DFT results

Calculations on the A step (close-packed, with a square microfacet) on the (111) surface of CoSi2 (fluorite structure, unreconstructed, one layer high) with r²SCAN+rVV10 on rescaled PBEsol geometries (remark: this method missed its lab check) yield a step line energy normalized to that of the B step (close-packed, triangular microfacet) of 1.27 and an isolated-step energy per unit length (extrapolated from terrace widths of 5.4 to 15.2 Å) of 221.6 meV/Å.
With DFT-PBEsol, we obtain for the [1-11] step on the (110) surface of molybdenum disilicide (C11b type, unreconstructed surface, single-layer step) (remark: the same calculation in r2SCAN+rVV10 missed its lab check; not converged with the slab's thickness or the k-mesh) a ratio of this step's formation energy per unit length to that of the step along [1-10] of 3.31.